Simulation summary

1. Li2BaSrAs2 (space group P-3m1): N12 formation energy from the elements -0.8 eV/atom